We ran MVS on the (110) face of CoPt2Ni [No. 123] (5.7 Å slab) and found that its net moment is 1.0 μB per atom. We ran DFT (PBEsol) on the (100) face of ScRhCu2 [No. 139] (5.5 Å slab) and found that its work function is 4.2 eV. When neutral antisite Ir on the Nb sublattice (IrNb) (site 1 of 2) in Nb2Mo4IrAl [No. 6] (supercell of 32 atoms) is calculated with DFT (PBEsol), the density of states within about 0.4 eV of the Fermi level is 0.892 states/eV per atom. We ran DFT (PBEsol) on neutral antisite Ga on the As sublattice (GaAs) (site 3 of 4) in Ga6AlAs4Sb3 [No. 1] (28-atom cell, μi = μi(pure element)) (remark: doubtful) and found that its defect formation energy is 1.5 eV. When the (001) face of Fe3N2 [No. 62] (22.0 Å slab) is calculated with HISS, the calculated band gap is 0.0 eV. When the (001) face of Mg2PdSn2 [No. 141] (14.7 Å slab) is calculated with DFT (PBEsol), the work function is 4.0 eV. When SrZn2Al6 [No. 123] is calculated with v2-sregTM (remark: doubtful), the density of states within about 0.4 eV of the Fermi level is 0.410 states/eV per atom. We ran DFT (PBEsol) on the (001) face of CaGa2Al [No. 62] (16.7 Å slab) and found that its work function is 3.8 eV. We ran DFT (LDA) on a sheet of Sb6S4Se2Te3 [Cm] (2 layers) (remark: doubtful) and found that its ionization potential is 5.0 eV. When ordered Hg0.5Zn0.5S [No. 31] is calculated with DFT (PBEsol), the volume is 22 Å³ per atom. When a (11-20)-cut slab of PtAg3 (~8 Å thick ({110} of the parent cubic lattice), outermost Ag replaced by Au) is calculated with hybrid DFT (HSE06), the work function is 4.8 eV. We ran SCAN on neutral antisite Al on the Sc sublattice (AlSc) in YSc2AlN4 [No. 166] (32-atom cell, μi = μi(pure element)) (remark: doubtful: it includes the strain energy of another functional's geometry) and found that its defect formation energy is 2.3 eV.